{"formula": "Li2PdSi3", "sg": "No. 194", "xc": "r²SCAN", "atomic volume [Å^3/atom]": 14.5}
{"formula": "BaB2C5", "sg": "No. 5", "xc": "r²SCAN", "atomic volume [Å^3/atom]": 13.3}